Calculated properties

formula; symmetry; method; remark; energy of mixing from InO and AlO in the I4/mmm structure [meV/atom]
ordered Al₀.₇₅In₀.₂₅O; Amm2, No. 38; SG4; doubtful: the cell and its end members may not have kept one structure; -19.66